Crystal  Space group  Case  Theory  Remark  Work function [eV]
Hf2FeCu  P4/mmm  (110) facet, t_film = 8.8 Å  HSE12  doubtful  4.01
Sc3CuAl2  P4/mmm  (101) facet, t_film = 12.3 Å  HISS  -  3.56
Co2PtPd  P4/nmm  (100) facet, t_film = 5.3 Å  DFT (PBEsol)  -  5.13
Zr3Ta2C5  -  slab model of the (100) surface, roughly 14 Å in thickness, a {211} face of the cubic parent, outermost tantalum substituted with molybdenum  HSE06 hybrid DFT  -  4.71